First-principles data

Calculations on the (110) TiNbC2 surface in P4/mmm (8.8 Å film) with DFT (PBEsol) yield a surface energy σ of 1.68 J/m².
Calculations on Ta3Nb2Au in P4/mmm with r2SCAN meta-GGA yield a near-Fermi-level density of states (DOS, window half-width ≈ 0.2 eV) of 0.881 states/eV per atom.
With DFT (PBEsol), we obtain for a (101)-oriented film of Sc5Pd4Al (about 10 Å thick ({510} on the underlying cubic axes), with Rh for the outermost Pd) a ⟨dNN⟩ of 2.704 Å, a thickness between the outermost atoms of 9.094 Å and a shortest interatomic distance between a substituted site and the remainder of the film of 2.558 Å.
With DFT (PBEsol), we obtain for S substituting for Se (3-fold site) in a sheet of Bi2Se2Te (12.5% S) (remark: doubtful) a conduction band minimum below the vacuum level of 4.52 eV.
Calculations on K3CrH6 in Fm-3m with MACE-MPA-0 (machine-learned potential) yield a bulk modulus K of 30 GPa.
Calculations on the (010) surface of PtPd2Cu in Cmcm (7.7 Å film) with HSE12s yield a calculated Eg of 0.00 eV.
With r2SCAN meta-GGA, we obtain for La4RhIn in C2/c a near-Fermi-level density of states (DOS, window half-width ≈ 0.4 eV) of 0.947 states/eV per atom.
Calculations on a neutral V-on-Hf antisite in HfTi2VN4 in P4mm (32-atom cell, from the pure elements) with r2SCAN meta-GGA (remark: doubtful: the cells may be in different spin or electronic states, so their differences needn't come from the stated change) yield a formation energy E_f of 0.09 eV.
Calculations on an Ag atom occupying a Cu lattice site (next to 10 Cu and 2 Ti) in TiCu8 in I4/mmm (1 in 24) with MACE-MPA-0 (machine-learned potential) yield a ΔE_sub of 0.50 eV.
With rVV10, we obtain for a 2D slab of CrGaSe3 in Cmc21 (1 layer) a highest spin magnetic moment among all atomic sites of 2.931 Bohr magnetons.
With r2SCAN+rVV10+SOC, we obtain for V3Rh2Pt in P4/mmm a calculated Eg of 0.00 eV.
With HSE06 hybrid DFT, we obtain for Ge substituting for Ti (site 2 of 5) in HfTi5N4O6 in Cm (1 in 15) a calculated max. energy gap near EF of 3.044 eV and a calculated ε(lowest unoccupied) − ε(highest occupied) of 3.044 eV.
Calculations on the (100) Sr2CaZn9 surface in C2/m (9.0 Å film) with DFT (PBEsol) yield a surface energy σ of 0.74 J/m².
Calculations on Sn substituting for Ga (next to 4 As) in In2GaAs2Sb in Pmm2 (1 in 4) with mBEEF (remark: doubtful: it includes the strain energy of another functional's geometry) yield a ΔE_sub of 0.87 eV.
With PET-OMAD-S (machine-learned potential), we obtain for the (010) surface of La6NSe3S2 in C2/m (12.3 Å film) a surface energy σ of 0.73 J/m².
Calculations on neutral antisite C on the N sublattice (next to 5 Hf and 1 Zr) in Hf5ZrC3N3 in Amm2 (24-atom cell) with HSE06 hybrid DFT yield a near-Fermi-level density of states (DOS, window half-width ≈ 0.4 eV) of 0.165 states/eV per atom.